Computed values

* Ca₂Tl₂Te₃ (space group R3̄m, rhombohedral): r²SCAN+rVV10 shear modulus 18 GPa, Young's modulus (Y) 46 GPa
* NbO(AsO4) (space group Pnma): r2SCAN shear modulus 41 GPa, Young's modulus (Y) 110 GPa
* BaFe3Ga3 (space group P21/m): PBEsol shear modulus 38 GPa, Young's modulus (Y) 97 GPa
* Bi₃SbS₆ (space group R3̄m, rhombohedral): r²SCAN+rVV10 shear modulus 21 GPa, Young's modulus (Y) 54 GPa
* La₂SiO₅ (space group P2₁/c, monoclinic): r2SCAN shear modulus 45 GPa, Young's modulus (Y) 117 GPa
* Sc₅AsS₆ (space group P1̄, triclinic): r2SCAN shear modulus 45 GPa, Young's modulus (Y) 110 GPa
* Al₂MgTe₄ (space group R3̄m, rhombohedral): r²SCAN+rVV10 shear modulus 16 GPa, Young's modulus (Y) 41 GPa
* Rb₃As₂Br₉ (space group P3̄m1, trigonal): r²SCAN+rVV10 shear modulus 10 GPa, Young's modulus (Y) 25 GPa